Calculated properties

Within r2SCAN, Mg2LaPN4 [I-42m] is found to have a magnetic moment of 0.00 μB/atom.

Within r²SCAN+rVV10, La2SI2 [R-3m] is found to have a magnetic moment of 0.00 μB/atom.

MoGeSi [I4mm] was studied in r2SCAN, where its magnetic moment equals 0.00 μB/atom.

Within r2SCAN, ScF3 [P6/mmm] is found to have a magnetic moment of 0.00 μB/atom.

Within r2SCAN, Nb31Mg16SbO96 [P1] is found to have a magnetic moment of 0.00 μB/atom.

BaSb2P [C2/m] was studied in r²SCAN+rVV10, where its magnetic moment equals 0.00 μB/atom.

Within r2SCAN, Y4SiSe3 [I4/mmm] is found to have a magnetic moment of 0.00 μB/atom.

Within r²SCAN+rVV10, Sc5S7 [C2/m] is found to have a magnetic moment of 0.00 μB/atom.

Pb5Au3Ba2 [Ibam] was studied in r2SCAN, where its magnetic moment equals 0.00 μB/atom.

Ti2Ba3O6 [I4/mmm] was studied in r2SCAN, where its magnetic moment equals 0.00 μB/atom.

MnSb2Se4 [C2/m] was studied in r²SCAN+rVV10, where its magnetic moment equals 0.00 μB/atom.

Y5Si4 [P21/c] was studied in r2SCAN, where its magnetic moment equals 0.05 μB/atom.

Ag7Na6 [R-3m] was studied in r2SCAN, where its magnetic moment equals 0.00 μB/atom.

Within r2SCAN, Pd4HoCa3 [P4/mmm] (remark: 4f moments left out) is found to have a magnetic moment of 0.00 μB/atom.

Ga9Ni2Sc3 [Immm] was studied in r²SCAN+rVV10, where its magnetic moment equals 0.00 μB/atom.

Hf5TiN6 [C2/m] was studied in r2SCAN, where its magnetic moment equals 0.00 μB/atom.

Mg2PO4Cl [Pna21] was studied in r²SCAN+rVV10, where its magnetic moment equals 0.00 μB/atom.

Within r²SCAN+rVV10, ZnCdHg2S4 [I-4] is found to have a magnetic moment of 0.00 μB/atom.

Within r2SCAN, Zn4MoZr5 [P4/mmm] is found to have a magnetic moment of 0.00 μB/atom.

Within HSE06, α-calcium silicon nitride is found to have a magnetic moment of 0.00 μB/atom.

TlAsO3 [R-3] was studied in r²SCAN+rVV10, where its magnetic moment equals 0.00 μB/atom.

Within HSE06, Zn6VO4(PO4)3 [P1] is found to have a magnetic moment of 0.00 μB/atom.

In3Hg3Zr2 [Pmmm] was studied in r²SCAN+rVV10, where its magnetic moment equals 0.00 μB/atom.

Within r2SCAN, Ni12Ca2As7 [P-6] is found to have a magnetic moment of 0.00 μB/atom.